DFT results

compound  space group  case  theory  remark  result  measured
Sr4CaS5  I4/mmm, #139  -  DFT-HSE06  -  V/N 27 Å³/atom  -
Pb3Zr2TiO9  P3m1, #156  neutral Li in an interstitial position, relative to the pure elements, supercell of 30 atoms  DFT-PBEsol  -  E_f 0.1 eV  -
MgTiF6  R-3  Sb substituting for Ti, 1 in 4  DFT-PBEsol  -  total magnetization of the cell 1 μ_B; largest on-site spin moment 0.229 μ_B  -
WRu3Ge4  R3, #146  neutral Ru antisite on the W site, relative to the pure elements, supercell of 32 atoms  optB88-vdW  doubtful: it includes the strain energy of another functional's geometry  E_f -1.0 eV  -
Mg2Zn4SeS4Te  Cm, #8  -  DFT-HSE06  -  calculated energy gap 2.2 eV  -
HgSnBi2  R-3m  (11-20) surface, 8.8 Å film  r2SCAN+rVV10  -  work function Φ 4.3 eV  -
monazite-type calcium sulfate  -  Se substitutional on S, 1-in-4 replacement  DFT-PBEsol  -  ΔE_sub 3.5 eV  -
Hf2VS6  R-3, #148  -  r2SCAN+D3(BJ)  -  enthalpy of formation -1.6 eV/atom  -
Mg2Zn2Se3Te  Cm, #8  -  HISS  -  calculated direct band gap 2.787 eV; harmonic mean of the directional hole effective masses 0.394 mₑ  -
AgZn2GaO4  I-42m  Mg substituting for Ag, 1 in 4  DFT-r2SCAN  -  ΔE_sub -3.9 eV  -
Sc6O5  C2/m, #12  (010) surface, 4.7 Å slab  DFT-r2SCAN  -  γ_surf 1.6 J m⁻²  -
Cr4AgZnTe8  F-43m, #216  -  DFT-HSE06  -  net magnetization 0.8 μB per atom  -
ZrIn6  Fm-3m, #225  neutral H in an interstitial position, 28-atom simulation cell, In-rich chemical potentials  DFT-PBEsol  -  E_f 0.5 eV  -
CdHg3Se2Te2  R3m, #160  (11-20) surface, 8.9 Å slab  MACE-MPA-0 (machine-learned potential)  -  γ_surf 0.1 J m⁻²  -
TaWMo2  Imm2  (010) surface, 9.0 Å film  DFT-HSE06  -  DOS near EF (about ±0.2 eV) 0.549 states/eV per atom  -
beta-silicon carbide  -  -  DFT-PBEsol  -  calculated widest gap in the density of states around EF 1.243 eV; calculated E_LUMO − E_HOMO 1.243 eV  band gap = 2.2 eV (β (cubic, diamond-type))